Simulation summary

| Compound | Symmetry | Case | Theory | E_surf [J/m²] |
|---|---|---|---|---|
| CoNiSi2 | Pmc21 | (010)-oriented surface, 5.8 Å thick film | PBE | 2.9 |